ωB97X-D3(BJ) predicts that the transition state of the gas-phase oxidative addition Rh(hfac)(CO) + H2O → RhH(hfac)(OH)(CO) (singlet path; hfac: hexafluoroacetylacetonate) has a breaking oxygen–hydrogen bond distance of 1.56 Å, a Mayer bond order (MBO) of the O–H bond being broken of 0.27, a r(Rh–O) for the bond being formed of 1.99 Å, a MBO of the forming Rh–O bond of 0.76, a r(Rh–H) for the bond being formed of 1.53 Å and a MBO of the forming Rh–H bond of 0.75.